First-principles data

| formula | space group | case | theory | remark | result | measured |
|---|---|---|---|---|---|---|
| Ca3NSb | Pm-3m | - | TASK | - | hole effective mass mh* harmonically averaged over directions 0.274 m_e | - |
| KO3Br | R3m | +3.6% biaxial strain in the (0001) plane | GLLB-SC | - | hole effective mass mh* harmonically averaged over directions 2.082 m_e | - |
| cubic Ca3SbCl3 | Pm-3m | - | SCAN | - | hole effective mass mh* harmonically averaged over directions 0.394 m_e | - |
| rock salt SrTe | Fm-3m | under 2 GPa | WC | - | hole effective mass mh* harmonically averaged over directions 0.317 m_e | - |
| zinc blende AlP | - | +3% isotropic strain within the (001) plane | LDA (VWN) | - | hole effective mass mh* harmonically averaged over directions 0.323 m_e | - |
| cubic GaB3P4 | P-43m | - | PBE | - | hole effective mass mh* harmonically averaged over directions 0.249 m_e; VRH shear modulus G 106.5 GPa; VRH Young's modulus 251.6 GPa; maximum zone-centre vibrational frequency of the computational cell 692.9 cm⁻¹; enthalpy of mixing ΔH_mix from the F-43m end members BP and GaP 237.4 meV atom⁻¹; Poisson's ratio from the Hill-averaged bulk and shear moduli 0.181 | - |
| zinc-blende GaP | F-43m | -0.75% biaxial strain in the (001) plane | PBE+rVV10L | - | hole effective mass mh* harmonically averaged over directions 0.205 m_e; strain energy 1.092 meV atom⁻¹; average in-plane stress (tensile positive) -1.036 GPa | unstrained GaP (sphalerite, F-43m): hole mass = 0.67 m_e |
| half-Heusler TiNiGe | F-43m | - | PBEsol | - | hole effective mass mh* harmonically averaged over directions 0.877 m_e; VRH shear modulus G 90.42 GPa; VRH Young's modulus 228.3 GPa; elastic constant C11 263.8 GPa; elastic constant C12 108.2 GPa | - |
| rhombohedral NaNbN2 | R-3m | - | PW91+SOC | doubtful | hole effective mass mh* harmonically averaged over directions 0.321 m_e | - |
| MgZnSe2 | P3m1 | - | PBEsol+D3 | - | hole effective mass mh* harmonically averaged over directions 0.355 m_e | - |
| cubic ordered Na0.25Li1.75Se | P-43m | - | WC | - | hole effective mass mh* harmonically averaged over directions 0.615 m_e | - |
| tetragonal AlB2N2P | I-4m2 | under uniaxial strain of -3.6% in the [100] direction, other dimensions fixed | r2SCAN | - | hole effective mass mh* harmonically averaged over directions 0.328 m_e | - |
| tetragonal ordered Sc0.5In0.5N | P4/mmm | superlattice with 1/1 periodicity | PBEsol | doubtful | hole effective mass mh* harmonically averaged over directions 0.519 m_e | - |
| In3AlN4 | R-3m | - | PBEsol | doubtful | hole effective mass mh* harmonically averaged over directions 0.623 m_e | - |
| rock-salt SrS | Fm-3m | +3.6% biaxial strain in the (001) plane | LDA | - | hole effective mass mh* harmonically averaged over directions 0.504 m_e; strain energy 26.48 meV atom⁻¹; average in-plane stress (tensile positive) 4.281 GPa | - |
| 2H-SnS2 | P-3m1 | - | LDA (VWN) | - | hole effective mass mh* harmonically averaged over directions 0.617 m_e | - |